Task: estimate the PET-OMat-S (machine-learned potential) result for SnCo4Mn2Sb (R-3m, no. 166).
Answer: VRH shear modulus G 79.87 GPa, E_Hill 207.0 GPa, elastic modulus C11 293.9 GPa, elastic modulus C12 115.6 GPa, elastic modulus C13 95.96 GPa and elastic modulus C33 317.1 GPa

Task: estimate the MACE-MPA-0 (machine-learned potential) result for TiZrHfN3 (C2/c, no. 15).
Answer: VRH shear modulus G 129.9 GPa, E_Hill 334.1 GPa, ω_max(Γ) of the simulation cell 548.9 cm^-1, configurational energy (Imm2 ordering taken as zero) -3.050 meV/atom, Poisson's ratio from the Hill-averaged bulk and shear moduli 0.286 and longitudinal acoustic velocity (polycrystalline average) 7.003 km/s

Task: estimate the r2SCAN result for Mg2CaSb2 (P-3m1, no. 164) (in the CaMg2Bi2 lattice).
Answer: VRH shear modulus G 26.01 GPa, E_Hill 62.51 GPa, elastic modulus C11 74.21 GPa, elastic modulus C12 21.55 GPa and elastic modulus C13 14.96 GPa

Q: What does SevenNet-l3i5+D3(BJ) (machine-learned potential) give for GaNO4 (I-4) (on the lattice of AlNO4)?
A: The VRH shear modulus G is 19.27 GPa, the E_Hill is 51.36 GPa, the elastic modulus C11 is 84.55 GPa, the elastic modulus C12 is 18.95 GPa, the elastic modulus C13 is 47.30 GPa and the elastic modulus C33 is 65.66 GPa.

Task: estimate the SevenNet-0 (machine-learned potential) result for AlGaPSb (P3m1, no. 156).
Answer: VRH shear modulus G 21.48 GPa, E_Hill 57.63 GPa, elastic modulus C11 87.47 GPa, elastic modulus C12 44.83 GPa, elastic modulus C13 42.58 GPa and elastic modulus C33 114.1 GPa

Task: estimate the PET-OMat-S (machine-learned potential) result for Ni2PdIr3Fe2 (Pmm2, no. 25) (remark: not the ground state).
Answer: VRH shear modulus G 107.8 GPa, E_Hill 267.2 GPa, Poisson's ratio from the Hill-averaged bulk and shear moduli 0.239, longitudinal acoustic velocity (polycrystalline average) 4.665 km/s, isotropic aggregate VS 2.731 km/s and Debye temperature from elastic constants 382.4 K

Task: estimate the r2SCAN+D4 result for GaInCu2O4 (P2/m, no. 10).
Answer: VRH shear modulus G 49.35 GPa, E_Hill 134.0 GPa, Poisson's ratio from the Hill-averaged bulk and shear moduli 0.358, longitudinal acoustic velocity (polycrystalline average) 5.906 km/s and isotropic aggregate VS 2.781 km/s

Task: estimate the SevenNet-0 (machine-learned potential) result for CdCu2O4 (I41/amd, no. 141).
Answer: VRH shear modulus G 11.15 GPa, E_Hill 31.10 GPa, elastic modulus C11 130.1 GPa, elastic modulus C12 32.26 GPa, elastic modulus C13 28.43 GPa and elastic modulus C33 50.09 GPa